DFT results

| formula | space group | system | functional | result |
|---|---|---|---|---|
| Na2NiTiO4 | P2/c | - | r2SCAN+U | V/N 10.4 Å^3/atom |
| BiPdO2I | Cmcm | - | DFT-HSE06 | calculated energy band gap 1.84 eV |
| La2Ni3 | Cmce | - | DFT-r2SCAN | net magnetization 0.00 μ_B/atom |
| RbPdCN | P4mm | - | r2SCAN+rVV10 | V/N 23.9 Å^3/atom |
| ordered W0.5Mo0.5Cl2 | Cm | - | r2SCAN+U+rVV10 | net magnetization 0.00 μ_B/atom |
| Ni6Ge2B | P-62m | - | DFT-r2SCAN | net magnetization 0.00 μ_B/atom |
| MgSn(BO3)2 | R-3 | start: r²SCAN | GW (G0W0 from r2SCAN) | calculated energy band gap 7.03 eV |
| Ca9FeO10 | R-3m | - | r2SCAN+U | V/N 13.3 Å^3/atom |
| Na2LiFeF6 | Fm-3m | - | DFT-HSE06 | V/N 11.8 Å^3/atom |
| NbVSi | P-62m | - | DFT-r2SCAN | calculated energy band gap 0.00 eV |
| orthorhombic BaCl2 | Pnma | - | DFT-HSE06 | calculated smallest direct gap 6.30 eV |
| Cs3LaF6 | C2/m | - | DFT-r2SCAN | theoretical density 4.23 g/cc; decomposition energy ΔE_d (compound minus competing phases) 30 meV/atom; E_coh 4.64 eV per atom |
| ZrMn6Ge6 | Immm | - | DFT-r2SCAN | net magnetization 1.05 μ_B/atom |
| Gd2PdO4 | I4/mmm | - | DFT-r2SCAN | V/N 13.3 Å^3/atom |
| Mn6O7 | P-1 | - | DFT-r2SCAN | calculated energy band gap 0.61 eV |
| Li2CaMgN2 | P21/m | - | the RPA on formation and cohesion (on PBEsol's orbitals) | RPA energy of formation ΔE_f -0.68 eV per atom; RPA cohesive energy 3.26 eV per atom |
| CuCoMn2Se4 | I-4 | transition: Curie | r2SCAN linear response | linear-response Curie–Weiss temperature Θ_CW -457 K; magnon band width W_mag (linear-response method) 170 meV; spin-wave stiffness D from linear response 548 meV Å² |
| BaBe2As2 | P-3m1 | - | DFT-r2SCAN | bulk modulus K 64 GPa |
| Hg2As2PI | C2/c | - | r2SCAN+rVV10 | net magnetization 0.00 μ_B/atom |
| RbCaCl2F | P4/mmm | - | DFT-r2SCAN | formation energy -2.96 eV per atom |
| Sr2NiFeN2 | P42/mnm | - | DFT-r2SCAN | largest atomic magnetic moment 2.09 μB; μ_0M 0.00 T; abs(P(E_F)) 0.0 %; FM stabilisation energy against the most favourable competing order -10 meV per magnetic atom |
| BaPr2MnS5 | I4/mcm | - | DFT-PBE | formation energy -1.77 eV per atom |
| LiZnIn2P3 | I-4m2 | - | DFT-HSE06 | calculated smallest direct gap 1.57 eV |
| Rb2PaTaSe6 | P-6m2 | - | DFT-r2SCAN | theoretical density 5.57 g/cc; decomposition energy ΔE_d (compound minus competing phases) 47 meV/atom; E_coh 4.42 eV per atom; density of states at the Fermi energy 0.07 per eV per atom |
| CsSc(SeO4)2 | P-3m1 | - | DFT-HSE06 | V/N 19.4 Å^3/atom |
| TeSe5 | C2 | - | optB86b-vdW | net magnetization 0.00 μ_B/atom |
| NbRu3B | Pm-3m | - | DFT-r2SCAN | shear elastic modulus 181.1 GPa; Young's modulus 448 GPa |
| KRuF6 | R-3m | - | DFT-r2SCAN | magnetisation μ_0M computed with the r²SCAN functional 0.00 T |
| CeHgV2O8 | I-4m2 | - | DFT-r2SCAN | V/N 13.7 Å^3/atom |
| NiFeO2(OH) | R3m | - | r2SCAN+U+rVV10 | formation energy -1.37 eV per atom |
| Be2(BH4)F3 | P21 | start: r²SCAN | G0W0 from r2SCAN | min. E_g^dir (G0W0, r2SCAN start) 10.75 eV; direct QP gap minus fundamental QP gap (G_0W_0 from r2SCAN) 0.02 eV |
| Fe4MoO8 | P63mc | - | r2SCAN+U | theoretical density 5.14 g/cc; decomposition energy ΔE_d (compound minus competing phases) 60 meV/atom |